Within r2SCAN molecular dynamics, one impact of a neutral 25 eV F atom on single free-standing layer of hexagonal BN (θ = 0°, impact parameters 0.71 Å to the topmost B and 0.73 Å to the topmost N, T = 0 K, depth z positive into the slab from the highest host atom, z < 0 above it) (remark: one trajectory, not a mean) is found to have a distance from the impinging particle to its closest neighbor after 0.6 fs of simulation time of 3.04 Å, a distance from the impinging particle to its closest neighbor after 4.5 fs of simulation time of 2.43 Å, a distance from the impinging particle to its closest neighbor after 8.4 fs of simulation time of 1.83 Å, a distance from the impinging particle to its closest neighbor after 12.4 fs of simulation time of 1.27 Å, a distance from the impinging particle to its closest neighbor after 15.1 fs of simulation time of 1.07 Å and a distance from the impinging particle to its closest neighbor after 20.8 fs of simulation time of 1.44 Å.
One impact of a neutral 15 eV Ar atom on bare GaN(10-10) (incident along the normal, aimed at a point 0.1 Å from the middle of the widest gap between the top atoms, on a line that passes 1.64 Å from N at the top and 1.73 Å from Ga 0.3 Å below the top, slab at 0 K, depths below the host's highest atom, negative above it) was studied in r2SCAN molecular dynamics (remark: one trajectory, not a mean), where its distance from the impinging particle to its closest neighbor after 1.3 fs of simulation time equals 3.63 Å, its distance from the impinging particle to its closest neighbor after 8.9 fs of simulation time equals 3.07 Å, its distance from the impinging particle to its closest neighbor after 16.5 fs of simulation time equals 2.56 Å, its distance from the impinging particle to its closest neighbor after 24.3 fs of simulation time equals 2.19 Å, its distance from the impinging particle to its closest neighbor after 34.2 fs of simulation time equals 1.89 Å and its distance from the impinging particle to its closest neighbor after 40 fs of simulation time equals 1.80 Å.
One impact of a neutral 5 eV F atom on monolayer of MoS2 (incident along the normal, aimed at a point 0.1 Å from the highest Mo atom, on a line that passes 1.77 Å from S at the top and 1.80 Å from S at the top, slab at 0 K, depths below the host's highest atom, negative above it) was studied in r2SCAN molecular dynamics (remark: one trajectory, not a mean), where its distance from the impinging particle to its closest neighbor after 106.8 fs of simulation time equals 1.41 Å, its distance from the impinging particle to its closest neighbor after 251.5 fs of simulation time equals 2.08 Å, its distance from the impinging particle to its closest neighbor after 390.4 fs of simulation time equals 2.26 Å, its distance from the impinging particle to its closest neighbor after 517.7 fs of simulation time equals 1.67 Å and its distance from the impinging particle to its closest neighbor after 661.4 fs of simulation time equals 1.78 Å.
One impact of a neutral 25 eV Ar atom on p(2×1)-O/Mo(110) with O at 0.5 ML in 3-fold hollow sites (incident along the normal, aimed at a point 0.1 Å from the middle of the widest gap between the top atoms, on a line that passes 1.57 Å from Mo 0.1 Å below the top and 1.60 Å from Mo 0.1 Å below the top, slab at 0 K, depth below the host's uppermost atom (above it counts as negative)) was studied in r2SCAN molecular dynamics (remark: one trajectory, not a mean), where its distance from the impinging particle to its closest neighbor after 1.2 fs of simulation time equals 3.78 Å, its distance from the impinging particle to its closest neighbor after 7.1 fs of simulation time equals 3.35 Å, its distance from the impinging particle to its closest neighbor after 13 fs of simulation time equals 2.99 Å, its distance from the impinging particle to its closest neighbor after 19.1 fs of simulation time equals 2.52 Å, its distance from the impinging particle to its closest neighbor after 25.4 fs of simulation time equals 2.06 Å and its distance from the impinging particle to its closest neighbor after 31.5 fs of simulation time equals 1.83 Å.
One impact of a neutral 25 eV Kr atom on W(110) without adsorbates (incident at 90° to the surface plane, undeflected path 0.87 and 0.84 Å from W atoms at the top and 2.1 Å below it, respectively, target temperature 0 K, depth increasing inward from the highest host atom) was studied in r2SCAN molecular dynamics (remark: one trajectory, not a mean), where its distance from the impinging particle to its closest neighbor after 53.3 fs of simulation time equals 2.09 Å, its distance from the impinging particle to its closest neighbor after 70.4 fs of simulation time equals 2.20 Å, its distance from the impinging particle to its closest neighbor after 101.2 fs of simulation time equals 2.94 Å, its distance from the impinging particle to its closest neighbor after 115.5 fs of simulation time equals 3.46 Å, its distance from the impinging particle to its closest neighbor after 129.7 fs of simulation time equals 4.00 Å and its distance from the impinging particle to its closest neighbor after 158.1 fs of simulation time equals 4.81 Å.
Within r2SCAN molecular dynamics, one impact of a neutral 25 eV Kr atom on (100) surface of silicon, initially bare with p(2×2) buckled dimers, after addition of 10.2 chlorine atoms per square nanometer (normal incidence, impact parameter 1.55 Å to Cl (0.7 Å below the top) and 1.81 Å to another Cl (1.9 Å below the top), slab at 0 K, depths below the host's highest atom, negative above it) (remark: one trajectory, not a mean) is found to have a distance from the impinging particle to its closest neighbor after 1.3 fs of simulation time of 3.83 Å, a distance from the impinging particle to its closest neighbor after 9.8 fs of simulation time of 3.25 Å, a distance from the impinging particle to its closest neighbor after 18.4 fs of simulation time of 2.70 Å, a distance from the impinging particle to its closest neighbor after 27.2 fs of simulation time of 2.27 Å, a distance from the impinging particle to its closest neighbor after 34.7 fs of simulation time of 2.12 Å and a distance from the impinging particle to its closest neighbor after 36.7 fs of simulation time of 2.13 Å.
Within r2SCAN molecular dynamics, one impact of a neutral 25 eV Ar atom on fluorinated (-111)-oriented surface of monoclinic-phase HfO2 with fluorine at 18.3 atoms per square nanometre (55° off-normal incidence, trajectory 1.85 Å from F sitting 1.2 Å above the top and 0.91 Å from F sitting 0.9 Å above the top, 0 K substrate, depths referenced to the uppermost host atom, positive downward, negative above it) (remark: one trajectory, not a mean) is found to have a distance from the impinging particle to its closest neighbor after 36.8 fs of simulation time of 2.05 Å, a distance from the impinging particle to its closest neighbor after 42.9 fs of simulation time of 2.14 Å, a distance from the impinging particle to its closest neighbor after 57.5 fs of simulation time of 2.02 Å, a distance from the impinging particle to its closest neighbor after 66.9 fs of simulation time of 1.73 Å, a distance from the impinging particle to its closest neighbor after 80.7 fs of simulation time of 2.41 Å and a distance from the impinging particle to its closest neighbor after 130.1 fs of simulation time of 3.13 Å.
One impact of a neutral 50 eV Ar atom on pristine Si0.5Ge0.5(100) in the p(2×2) asymmetric-dimer configuration (polar angle 55° from the surface normal, flight line 1.65 Å from Ge at the top and 1.99 Å from Ge 1.5 Å down from the top, slab temperature 0 K, depth = distance below the highest host atom, negative if above) was studied in r2SCAN molecular dynamics (remark: one trajectory, not a mean), where its distance from the impinging particle to its closest neighbor after 26.7 fs of simulation time equals 2.04 Å, its distance from the impinging particle to its closest neighbor after 31.1 fs of simulation time equals 2.46 Å, its distance from the impinging particle to its closest neighbor after 42.9 fs of simulation time equals 1.63 Å, its distance from the impinging particle to its closest neighbor after 50.1 fs of simulation time equals 1.85 Å, its distance from the impinging particle to its closest neighbor after 75.9 fs of simulation time equals 2.13 Å and its distance from the impinging particle to its closest neighbor after 96.2 fs of simulation time equals 3.61 Å.
Within r2SCAN molecular dynamics, one impact of a neutral 50 eV Ar atom on reorganized amorphous Si3N4 network with fluorine and NH present (incident at 75° from the normal, on a line that passes 1.95 Å from F 0.4 Å below the top and 1.99 Å from H 0.7 Å above the top, slab at 0 K, depths below the host's highest atom, negative above it) (remark: one trajectory, not a mean; a learned potential made the glass) is found to have a distance from the impinging particle to its closest neighbor after 25.9 fs of simulation time of 3.23 Å, a distance from the impinging particle to its closest neighbor after 30.1 fs of simulation time of 2.98 Å, a distance from the impinging particle to its closest neighbor after 55.5 fs of simulation time of 2.87 Å, a distance from the impinging particle to its closest neighbor after 76.8 fs of simulation time of 1.64 Å, a distance from the impinging particle to its closest neighbor after 100.2 fs of simulation time of 2.18 Å and a distance from the impinging particle to its closest neighbor after 127.9 fs of simulation time of 3.29 Å.
Within r2SCAN molecular dynamics, one impact of a neutral 25 eV Ar atom on initially bare TiN(100), after adding 8.4 Cl per nm² (incidence along the surface normal, impact parameter 1.36 Å with respect to Cl at height 2.2 Å and 1.01 Å with respect to N at depth 0.3 Å, surface temperature 0 K, depth counted downward from the top host atom) (remark: one trajectory, not a mean) is found to have a distance from the impinging particle to its closest neighbor after 192.8 fs of simulation time of 4.01 Å.
Within r2SCAN molecular dynamics, one impact of a neutral 25 eV Ar atom on α-Al2O3(0001) hydroxylated to 15.3 bridging OH per nm² (along the normal, aimed 0.1 Å from the highest Al atom, closest distance of the line 1.63 Å to H 0.8 Å above the top and 1.67 Å to H 0.8 Å above the top, with the slab at 0 K, depths taken from the host's highest atom, positive beneath, negative above) (remark: one trajectory, not a mean) is found to have a distance from the impinging particle to its closest neighbor after 67.5 fs of simulation time of 2.27 Å, a distance from the impinging particle to its closest neighbor after 88.5 fs of simulation time of 2.22 Å, a distance from the impinging particle to its closest neighbor after 103.5 fs of simulation time of 2.25 Å, a distance from the impinging particle to its closest neighbor after 117 fs of simulation time of 2.34 Å, a distance from the impinging particle to its closest neighbor after 129 fs of simulation time of 2.95 Å and a distance from the impinging particle to its closest neighbor after 141 fs of simulation time of 3.26 Å.
Within r2SCAN molecular dynamics, one impact of a neutral 25 eV Cl atom on amorphous SiO2 with free OH at a surface density of 1.4 groups/nm² (normal incidence, impact parameters 0.34 Å to O (0.6 Å deep) and 1.46 Å to Si (1.2 Å deep), slab at 0 K, depth measured from the topmost host atom, positive inward) (remark: one trajectory, not a mean; a learned potential made the glass) is found to have a distance from the impinging particle to its closest neighbor after 0.8 fs of simulation time of 3.32 Å, a distance from the impinging particle to its closest neighbor after 6.2 fs of simulation time of 2.69 Å, a distance from the impinging particle to its closest neighbor after 11.5 fs of simulation time of 2.07 Å, a distance from the impinging particle to its closest neighbor after 17.2 fs of simulation time of 1.53 Å, a distance from the impinging particle to its closest neighbor after 22 fs of simulation time of 1.37 Å and a distance from the impinging particle to its closest neighbor after 25 fs of simulation time of 1.48 Å.